First-principles data

According to r2SCAN, Ir<sub>4</sub>Si<sub>5</sub> (P2<sub>1</sub>/m) has a temperature coefficient of resistivity at 300 K of 0.37 % per K, a volume resistivity at 77 K of 5.5 micro-ohm cm, a lowest 8 nm nanowire resistivity among the three axes at 300 K of 20 micro-ohm cm, an electronic mean free path λ at T = 300 K weighted by contribution to the current of 9.1 nm, a Drude scattering time τ at 300 K of 13 fs and an electronic heat conductivity λ<sub>e</sub> at 300 K by the Wiedemann–Franz–Lorenz law of 24 W/m·K.